Simulation summary

At the r2SCAN+rVV10//rev-vdW-DF2 level, cyclo[C(CHCH2)CCCHCH]* + * → cyclo[C(CHCH)CCCHCH]* + H* over Ru(10-15) (remark: the same calculation in rev-vdW-DF2 missed its lab check) shows an activation barrier from the adsorbed reactant of 0.56 eV.
According to LAK with a full core hole on r2SCAN geometries, an O atom (neighbours Ga at 1.84 Å (which has 4 O), In at 2.16 Å (6 O), Zn at 2.19 Å (5 O), In at 2.32 Å (6 O)) in amorphous InGaZnO4 of low density (5.53 g/cm³) (defect-free, quenched sample 2, 1 eV broadening, energy scale calibrated to ZnO's measured peak) (remark: not checked against measurements; a learned potential made the glass) has a peak cross-section of the O K-edge absorption (1st of 2 peaks) of 0.94 Mb and a peak cross-section of the O K-edge absorption (2nd of 2 peaks) of 0.94 Mb.
According to hybrid DFT (HSE06), interstitially incorporated C close to where the SiO2 film meets the 4H-SiC(11-20) substrate (0.9 Å into the 4H-SiC from interface 1, bonded to 1 C + 2 Si at charge +2, bonded to 1 C + 3 Si at charge -2) (remark: one site in one model; one charge is only metastable; the defect moves or rebonds away from this site; this method missed its lab check) has a transition level above valence band of 4H-SiC (+2/+1) of -0.06 eV, a transition level below conduction band of 4H-SiC (+2/+1) of 3.20 eV, a transition level above valence band of amorphous SiO2 (+2/+1) of 2.34 eV and a transition level below conduction band of amorphous SiO2 (+2/+1) of 5.13 eV.
According to DFT (r2SCAN), a nearest-neighbor C_O–C_O pair in alpha-quartz silicon dioxide (P3_221) (net charge 0 e) (remark: such values missed their lab check) has an initial-state O 1s binding-energy shift from the perfect crystal (mean over 2 atoms 3.7 Å from the defect's centre) of 0.01 eV, an initial-state O 1s binding-energy shift from the perfect crystal (one atom 4.0 Å from the defect's centre) of 0.07 eV and an initial-state O 1s binding-energy shift from the perfect crystal (one atom 4.3 Å from the defect's centre) of 0.14 eV.
According to rev-vdW-DF2//r2SCAN+rVV10, the reaction [C2H5S]* + Mo(CO)6 → [C2H5S]Mo(CO)5* + CO at a full inhibitor layer of ethanethiol (bound by EtSH → C2H5S* + ½ H2; 5.9 per nm²), less one molecule per cell, on bare Mo(110) (1.54 nm² cell) (remark: not checked against measurements; from a constrained structure, not a true saddle) has a transition-state energy (relative to the separated reactants) of 1.04 eV and an activation barrier (from the adsorbed state) of 1.12 eV.
At the ωB97M-V//r2SCAN+rVV10 level, the reaction O-H* + O-Hf(MeCp)2(OMe)* → (O)2Hf(MeCp)2* + MeOH (later ligand exchange; following O-H* + Hf(MeCp)2Me(OMe) → O-Hf(MeCp)2(OMe)* + CH4; the grafted Hf is bonded to one O of the surface) on hydroxylated m-HfO2(-111), OH_t = 2.3 nm⁻² and OH_br = 2.3 nm⁻² (t = terminal, br = bridging) (1.31 nm² simulation cell) (remark: not checked against measurements; other bonds change too) shows a reaction energy (to the separated products) of 2.07 eV, a reaction energy (to the adsorbed products, before desorption) of 1.52 eV and a desorption energy of the gaseous product of 0.55 eV.